Task: estimate the r²SCAN on HSE06 geometries result for a H–P defect pair (H_i–P_Si) in alpha-quartz SiO2 in P3221, #154 (charge +1, spin 1/2, about C1 symmetry, nucleus: O with 1 P at 1.55 Å and 1 Si at 1.69 Å, 1.55 Å from the atom with the most spin) (remark: this charge is never the stable one; in a test radical the isotropic part was over 25% off the all-electron value).
Answer: ¹⁷O Fermi contact term -26.7 MHz and anisotropic part b of the ¹⁷O hyperfine interaction (A∥ = a_iso + 2b) -20.4 MHz

Task: estimate the DD-PBE0 on HSE06 geometries result for a vacancy–Si defect pair (v_O–Si_Hf) in monoclinic HfO2 (charge -1, spin 1/2, on the O site with 3 Hf at a mean 2.08 Å, about C1 symmetry, nucleus: O with 1 Si at 1.70 Å and 2 Hf at 2.08 to 2.19 Å, 1.7 Å from the atom with the most spin).
Answer: ¹⁷O Fermi contact term -29.0 MHz, anisotropic part b of the ¹⁷O hyperfine interaction (A∥ = a_iso + 2b) -6.39 MHz, ¹⁷O quadrupolar coupling constant CQ -3.02 MHz and site spin magnetisation (Voronoi-cell integration) 0.041 electrons

Q: What does r²SCAN on HSE06 geometries give for an interstitial Fe atom (Fe_i) in alpha-Al2O3 (charge -1, spin 1/2, about C1 symmetry, nucleus: O with 3 Al at 1.73 to 1.87 Å, 2.77 Å from the atom with the most spin) (remark: this charge is never the stable one; in a test radical the isotropic part was over 25% off the all-electron value)?
A: The ¹⁷O Fermi contact term is 50.9 MHz and the anisotropic part b of the ¹⁷O hyperfine interaction (A∥ = a_iso + 2b) is 3.19 MHz.